{"formula": "LaCl3", "sg": "P-3", "case": "S substituting for Cl, 1 in 18", "xc": "DFT (PBEsol)", "remark": "doubtful: it includes the strain energy of another functional's geometry", "substitution energy [eV]": 2.90}
{"formula": "HfNb3Al2C2", "sg": "P3m1", "case": "Ta substituting for Nb (site 2 of 3), 1 in 12", "xc": "DFT (PBE)", "substitution energy [eV]": 0.04}
{"formula": "trigonal ordered Si0.5Ge0.25Sn0.25", "sg": "P3m1", "case": "Ga dopant on a Si site (Ga_Si) (next to 1 Si and 3 Sn), sublattice concentration 1/18", "xc": "DFT-LDA", "remark": "doubtful: it includes the strain energy of another functional's geometry", "substitution energy [eV]": 0.06}
{"formula": "MgAgAs-type SnNiHf", "case": "In dopant on a Sn site (In_Sn), sublattice concentration 1/8", "xc": "RPBE", "remark": "doubtful: it includes the strain energy of another functional's geometry", "substitution energy [eV]": 1.07}